DFT results

At the HSE06 level, a mercury dopant on a zinc site (Hg(Zn)) (site 1 of 2) in orthorhombic MgCd4Zn2Te7 (Imm2) (1 in every 4 substituted) shows a substitutional energy of 0.6 eV. According to BEEF-vdW, a neutral Ag interstitial in BaAg12 (C2/m) (26-atom cell) has a N(E) within ~0.4 eV of E_F of 0.286 states/eV per atom. At the PET-OMat-S (machine-learned potential) level, monoclinic Zr4Zn2In5 (P2/m) shows a compression modulus of 86 GPa. According to r2SCAN+SOC, trigonal Au7In6Sb2 (P-3m1) has a computed energy band gap of 0.0 eV. According to r2SCAN, a gallium dopant on a zinc site (Ga(Zn)) in orthorhombic CdZnSeTe (Pmn2_1) (with 25% gallium) has an a-axis lattice constant of 4.414 angstrom, a lattice parameter b of 8.753 angstrom, a c of 6.018 angstrom, an average distance from the dopant site to its 4 nearest neighbors of 2.647 angstrom and a lattice volume change on a per-atom basis of 2.348 %. At the HSE06 level, a neutral aluminum vacancy (V(Al)) (site 3 of 5) in tetragonal Ba2MgAl7 (P-4m2) (simulation box of 30 atoms) shows a N(E) within ~0.4 eV of E_F of 0.253 states/eV per atom. At the r2SCAN level, a cobalt dopant on an iridium site (Co(Ir)) in cubic NbIr3 (Pm-3m) (with 4.17% cobalt) shows an a-axis lattice constant of 3.890 angstrom, an average distance from the dopant site to its 12 nearest neighbors of 2.725 angstrom and a lattice volume change on a per-atom basis of -0.703 %. At the r2SCAN+SOC level, the (100) surface of tetragonal Ir3Pt (I4/mmm) (slab thickness = 7.7 Å) (remark: doubtful: it includes the strain energy of another functional's geometry) shows a specific surface energy of 2.8 J/m^2. At the r2SCAN+SOC level, monoclinic ScRh4 (C2/m) shows a N(E) within ~0.4 eV of E_F of 0.988 states/eV per atom. According to PBEsol, a neutral tellurium vacancy (V(Te)) (site 1 of 2) in hexagonal CaMo6Te6 (P-6) (relative to the pure elements, supercell of 26 atoms) has a ΔE_f of 2.5 eV. According to HSE12s, a rhenium dopant on a silicon site (Re(Si)) in B2 RuSi (1 in every 16 substituted) has a N(E) within ~0.4 eV of E_F of 0.121 states/eV per atom, a spin polarization around the Fermi energy of 0.92 %, a total magnetization of the cell of 2.643 μB and a maximum spin magnetic moment on a single atom of 1.772 μB. At the PBEsol level, SrPdIn3Ga (Cm) shows a polycrystalline longitudinal sound velocity of 3.610 km s⁻¹, a transverse acoustic velocity v_T in polycrystalline form of 1.926 km s⁻¹ and a Debye temperature from elastic constants of 226.0 K. According to SevenNet-0 (machine-learned potential), a neutral niobium vacancy (V(Nb)) in hexagonal TiNbWN3 (P-6) (relative to the pure elements, supercell of 36 atoms) has a ΔE_f of 1.4 eV. At the r2SCAN+rVV10 level, a free-standing 2D crystal of trigonal MnSbTe (P3m1) (1L) (remark: doubtful) shows a workfunction of 4.9 eV. At the r2SCAN-L level, Re substituting for Ta in TaMoN (P4/nmm) (1 in 8) (remark: doubtful: it includes the strain energy of another functional's geometry) shows a substitutional energy of 3.3 eV. At the HSE06 level, the (010) surface of orthorhombic Ta3Mo2Rh (Cmmm) (slab thickness = 20.1 Å) shows a N(E) within ~0.2 eV of E_F of 0.469 states/eV per atom.